With DFT (PBEsol), we obtain for Fe2LuLaO6 in R32 (remark: doubtful: the cell and its end members may not have kept one structure) an energy of mixing from LaFeO3 and LuFeO3 in the R-3c structure of 16.19 meV/atom.